Calculated properties

formula, space group, functional, cell volume per atom [Å^3/atom]
InSe, I4/mcm, PET-OMAD-S (machine-learned potential), 26.4